Computed values

Calculations on YbMnO$_3$ (space group Pnma) with r²SCAN+U (remark: the magnetic order is undecided) yield a net magnetization of 0.60 μB per atom.

Calculations on LaCuGa$_3$ (space group I4mm) with r2SCAN yield a net magnetization of 0.00 μB per atom.

With r2SCAN, we obtain for Mo$_2$Mn$_3$Si (space group P6$_3$/mmc) a net magnetization of 0.00 μB per atom.

Calculations on zinc blende ZnS (space group F$\bar{4}$3m) with r²SCAN+rVV10 yield a net magnetization of 0.00 μB per atom.

Calculations on Nb4FeP (space group P4/mcc) with r2SCAN yield a net magnetization of 0.21 μB per atom.

Calculations on Er$_3$Fe$_2$Si$_3$ (space group Cmcm) with PBEsol (remark: 4f moments left out) yield a net magnetization of 0.00 μB per atom.

With r2SCAN, we obtain for KSbO3-type Bi$_3$Ir$_3$O$_{11}$ (remark: the magnetic order is undecided) a net magnetization of 0.00 μB per atom.

With r2SCAN, we obtain for CsBaPS4 (space group Pnma) a net magnetization of 0.00 μB per atom.

Calculations on orthorhombic CaVO$_3$ (space group Pnma) with r2SCAN yield a net magnetization of 0.20 μB per atom.

Calculations on chalcopyrite MgGeP$_2$ with r2SCAN yield a net magnetization of 0.00 μB per atom.

Calculations on Mn2FeGe3 (space group P212121) with r2SCAN yield a net magnetization of 1.22 μB per atom.

Calculations on MgCoGe2O6 (space group C2/c) with r²SCAN+U yield a net magnetization of 0.00 μB per atom.

With r²SCAN+rVV10, we obtain for monoclinic VTe2 (space group C2/m) (remark: the magnetic order is undecided) a net magnetization of 0.50 μB per atom.

With PBE0, we obtain for Ca$_5$(BO$_3$)$_3$Br (space group C222$_1$) a net magnetization of 0.00 μB per atom.

Calculations on Mg$_7$In$_5$ (space group C2/m) with r2SCAN yield a net magnetization of 0.00 μB per atom.

Calculations on KInO$_2$ (space group R$\bar{3}$m) with r²SCAN+rVV10 yield a net magnetization of 0.00 μB per atom.